Formula; Symmetry; Case; Functional; Result; expt.
Ni5 P2 Sr1; Immm; (103)-oriented surface; r2SCAN; work function 3.80 eV; -
Ba1 La17 O36 Sc6; P1; -; r2SCAN; "density 5.56 g/cm³; energy above competing phases 70 meV/atom; cohesive energy 6.89 eV/atom; states at Fermi level 0.30 per eV per atom"; -
Mo1 N2 Zr1; Pnma; (102)-oriented surface; r2SCAN; surface energy 2.15 J/m²; -
Mg6VO8; Fm-3m; -; HSE06; volume 9.8 Å³ per atom; -
Ba4 Cl5 Sb1; Immm; (121)-oriented surface; r2SCAN; surface energy 0.24 J/m²; -
Hf4 Mg1 N5; I4/m; (001)-oriented surface; r2SCAN; work function 1.84 eV; -
Y4N3; R-3m; no spin; r2SCAN+D4; volume 17.3 Å³ per atom; -
Ba3CrO6; Cmc21; -; HSE06; "theoretical least direct gap 1.87 eV; theoretical band gap with spin-orbit coupling 1.86 eV"; -
Al4 Fe3 Mn1; P4/mmm; -; r2SCAN; "shear modulus 72 GPa; Young's modulus 182 GPa"; -
Ba4 O19 Ru6; I23; -; r2SCAN; bulk modulus 113 GPa; -
NbTe2 (niobium ditelluride); P-6m2; -; rev-vdW-DF2; "density 7.31 g/cm³; energy above competing phases 21 meV/atom; states at Fermi level 0.95 per eV per atom"; NbTe2 (hexagonal): density = 7.6 g/cm³ (298 K)
scheelite-type calcium molybdate; -; (001)-oriented surface; the study of adsorption in HSE06 (starting from r2SCAN's structures); adsorption energy of CO by HSE06 -0.23 eV; -
Ag2 Sc1; I4/mmm; (103)-oriented surface; r2SCAN+rVV10; work function 4.06 eV; -
KZnScTe3; Cmcm; -; r2SCAN+rVV10; magnetic moment 0.00 μB per atom; -
Pd5 S8; F-43m; (100)-oriented surface; r2SCAN; surface energy 0.55 J/m²; -
HfZr3N2; P-3m1; -; PBEsol; magnetic moment 0.00 μB per atom; -